Simulation summary

With r2SCAN+rVV10, we obtain for KZn4P3 in P4/mmm a volumetric mass density of 4.16 g/cm³, an E_hull (compound itself excluded from the hull) of 10 meV per atom and a cohesive energy (E_coh) of 2.67 eV atom⁻¹. Calculations on Ba2MnRhO6 in P-3m1 with r2SCAN+U yield a formation energy per atom of -2.21 eV atom⁻¹.